Calculated properties

## Ir(111) surface with a 1/4 ML (2×2) oxygen overlayer in fcc hollow sites, surface Ir atom (bonded to 9 Ir, and to Co of the adsorbate; 1.2 Å below the adsorbate-free surface's top heavy atom; one of 2 alike) beside intact adsorbed CoCp(CO)2, adsorbate coverage of 0.98 per nm²
PBEsol ΔSCF on r2SCAN+rVV10 geometries results
remark: its lab check passed, but had no case like this; partly dissociated, with a bond stretched by over 18%; at best metastable, as a reacted form is lower; a bond of the surface opens
binding energy of the Ir 4f7/2 photoemission line (zero at the Fermi level, calibrated using one measured line): 60.51 eV
Ir 4f7/2 binding energy shift relative to the substrate peak: -0.29 eV